DFT results

With r²SCAN, we obtain for ErCoGa [Pnma] a shear modulus of 48 GPa and a Young's modulus of 122 GPa.

With r²SCAN+rVV10, we obtain for BaSr₃SnS₅ [P1] a density of 4.02 g/cm³, an energy above competing phases of 50 meV/atom and a cohesive energy of 4.75 eV/atom.